DFT results

* alpha-germanium telluride [R3m, no. 160], vanadium-for-Ge substitution: DD-RSH-CAM d_NN(V–Te) at q = 0 2.88 Å, distance of the V atom from the lattice site, charge 0 0.22 Å